Calculated properties

compound & symmetry & case & experiment & functional & lattice constant a [angstrom] & b [angstrom] & c [angstrom] & ρ [g/cc] & average nearest-neighbor distance [angstrom] & min. W–1NN distance [angstrom] \\
\hline
monoclinic WAl$_4$ & Cm & biaxially strained by -0.5% in the (010) plane & unstrained WAl4 (Cm): density 6.04 g/cm³ (X-ray) & DFT-PBE & 5.252 & 17.87 & 5.217 & 6.028 & 2.622 & 2.548 \\